DFT results

HSE06 on r²SCAN geometries predicts that an O atom (bonded to 2 In and 1 Ga; to 3 In and 1 Ga without the defect; 2.49 Å from the defect) at an O vacancy (charge 0; the missing O was bonded to 3 In and 1 Ga; nearest metals In at 1.7 Å, In at 2.2 Å, Ga at 2.2 Å, In at 2.3 Å and Ga at 3.5 Å) in a-InGaZnO4 (remark: such values missed their lab check; a learned potential made the glass; it may ionize in a larger cell) has a C_Q (e²qQ/h) of ¹⁷O of 6.68 MHz.